Computed values

The (110) face of Ba$_4$SbBr$_5$ [C2/m] (19.0 Å slab) was studied in r²SCAN+D3(BJ), where its electron affinity equals 2.23 eV.